Simulation summary

C₂H₆Zn (P2₁/c) / HSE06+D3 (remark: doubtful) / hole effective mass (harmonic mean over directions) 1.864 mₑ
BaSrCa2Bi2O (I4mm), on the lattice of BaSrCa2Sb2O / AK13 / hole effective mass (harmonic mean over directions) 0.322 mₑ